DFT results

PBEsol gives a (0001)-oriented trigonal Rh$_{3}$Si$_{2}$ surface (P$\bar{3}$m1, no. 164) (15.1 Å slab) an electron work function of 4.75 eV.